First-principles data

Calculations on Mg$_{2}$CdZnTe$_{4}$ (space group P$\bar{4}$m2, #115) (at a pressure of 1.5 GPa) with HSE06 yield a calculated lowest direct bandgap of 2.522 eV.
With r2SCAN-L, we obtain for Ba$_{4}$SSe$_{3}$ (space group Cmmm, #65) (ε$_{biax}$ = +2.4% in the (100) plane) a calculated lowest direct bandgap of 2.252 eV.
With mTASK, we obtain for SrCaO2 (space group I41/amd) a calculated lowest direct bandgap of 5.603 eV.
Calculations on PbS$_{2}$ (lead(IV) sulfide) (space group I4/mcm, #140) with LC-ωPBE yield a calculated lowest direct bandgap of 6.013 eV.
With HSE06, we obtain for wurtzite cadmium selenide (space group P6$_{3}$mc, #186) (-0.75% [11$\bar{2}$0] uniaxial strain) a calculated lowest direct bandgap of 1.538 eV. Measurements on unstrained CdSe (hexagonal, P63mc) find a band gap of 1.8 eV.
With DD-RSH-CAM, we obtain for CuInSiS$_{4}$ (space group I$\bar{4}$, #82) (lattice parameters set to CuInSiSe$_{4}$ values) a calculated lowest direct bandgap of 2.968 eV.
Calculations on CsLuO$_{2}$ (space group P6$_{3}$/mmc, #194) with HSE06 yield a calculated lowest direct bandgap of 4.415 eV.
With HSE06, we obtain for Cd$_{3}$Hg$_{2}$Se$_{5}$ (space group I$\bar{4}$m2, #119) a calculated lowest direct bandgap of 0.711 eV.
With evGW0@PBEsol, we obtain for Ge$_{3}$Si$_{11}$ (space group I$\bar{4}$m2, #119) (lattice parameters set to Sn$_{3}$Si$_{11}$ values) a calculated lowest direct bandgap of 1.099 eV.
With r²SCAN, we obtain for CsZnTlH4 (space group I4mm) a calculated lowest direct bandgap of 2.591 eV.
With HSE06, we obtain for chalcopyrite beryllium silicon nitride (space group I$\bar{4}$2d, #122) a calculated lowest direct bandgap of 4.888 eV.
With HSE06, we obtain for Sr3Ti2SnO9 (space group P-3m1) (-2.4% uniaxial strain along [11-20]) a calculated lowest direct bandgap of 4.311 eV.